{"compound": "amorphous InGaZnO4 of low density (5.24 g/cm³)", "system": "Zn atom (bonded to 4 O; 2.54 Å from the defect) at interstitial H (charge -1; as a hydroxyl; nearest metals Zn at 2.5 Å, In at 2.7 Å, Zn at 2.7 Å, Ga at 3.0 Å and Zn at 3.2 Å)", "method": "LAK on r2SCAN geometries", "remark": "such values missed their lab check; a learned potential made the glass; metals trap two of the electrons, and in HSE06 such forms are almost never as stable as charge +1; includes a lasting rearrangement of the glass", "quadrupole coupling C_Q of ⁶⁷Zn [MHz]": -26.2}
{"compound": "amorphous ternary oxide containing indium and zinc in a mole ratio of 2 to 1", "system": "O atom (bonded to 3 In; 2.52 Å from the defect) at interstitial H (charge -1; as H on metal; nearest metals In at 1.9 Å, In at 1.9 Å, In at 3.0 Å, In at 3.1 Å and In at 3.4 Å)", "method": "DFT-r2SCAN", "remark": "not checked against measurements; a learned potential made the glass; the structure isn't a minimum in HSE06; usually not the lowest form at this charge; without the cell's charged background, about 0.2 eV higher per unit of positive charge; with the core hole its sign may differ", "initial-state O 1s binding-energy shift (relative to its element's mean in the defect-free film) [eV]": -0.41, "initial-state O 1s binding-energy shift (relative to the same atom without the defect) [eV]": -0.22}